Computed values

At the r2SCAN level, LuRhO3 (#62) shows a mean atomic volume of 11.1 Å3/atom. According to r2SCAN, Ho2Pt8B (Pm) has a mean atomic volume of 16.2 Å3/atom.